We ran PBE+D3(BJ) on the (11-20) facet of gallium(III) nitride (space group R-3m) (6.3 Å film) (remark: doubtful: it includes the strain energy of another functional's geometry) and found that its surface energy γ is 1.90 J m⁻².

We ran GGA-PBEsol on Na2MgSe2 (space group P-4m2) and found that its εs is 7.1.

We ran GGA-PBEsol on Ti2SnGeO8 (space group Immm) and found that its bulk modulus B is 214 GPa.

When a free-standing 2D crystal of hafnium dioxide (space group P-3m1) (1 layer) is calculated with r²SCAN (remark: doubtful: it includes the strain energy of another functional's geometry), the formation energy is -3.50 eV/atom.